First-principles data

[PBEsol] Sn2PbTeO4Br2 (space group Amm2, no. 38): bulk modulus = 51 GPa
[SevenNet-0 (machine-learned potential)] Ba3CaO4 (space group Pm-3m, no. 221): formation energy = -2.54 eV/atom
[PBEsol] cobalt phosphosulfide (CoPS) (space group Pca21, no. 29), (100) facet, film 10.7 angstroms in thickness: mean distance to the nearest neighbour = 2.157 Å, distance between the film's outermost nuclei = 9.241 Å, shortest distance between two atoms = 2.109 Å
[r²SCAN] Hg2Zn3Te5 (space group Cm, no. 8): volume = 31.1 Å³/atom
[PBEsol] Hf3TiP4, (11-20) film, ~7 Å thick, outermost P replaced by Sb: density of states within about 0.2 eV of the Fermi level = 0.672 states/eV per atom
[r²SCAN] Sc6IrCo5 (space group Cmmm, no. 65), (010) facet, film 13.1 angstroms in thickness: net magnetic moment = 0.19 μB/atom
[TM] full-Heusler HfNi2Sn, (110) facet, film 11.0 angstroms in thickness: density of states within about 0.2 eV of the Fermi level = 0.727 states/eV per atom
[HSE06] La2Rh3Ge (space group R-3m, no. 166), neutral B_i center, 24-atom supercell: density of states within about 0.4 eV of the Fermi level = 0.397 states/eV per atom
[PBEsol] B11 TiAu (space group P4/nmm), Ag substituting for Au, 1 in 16: substitution energy = 0.75 eV
[PBEsol] TaPt (space group Pmma, no. 51): density of states within about 0.4 eV of the Fermi level = 0.755 states/eV per atom
[r²SCAN] Sr4P2ClBr (space group P2/m, no. 10), K_Sr center (next to 1 Br, 2 Cl and 3 P), on 1 of 16 sublattice sites: net spin moment of the cell = 1 μB, largest spin moment on one atom = 0.288 μB
[PET-OMat-S (machine-learned potential)] Hf2CoCu3Al2 (space group P3m1, no. 156), neutral V_Cu center (next to 3 Al, 1 Co, 3 Cu and 4 Hf), 32-site supercell, all Δμ = 0 relative to the elemental phases: formation energy = 1.30 eV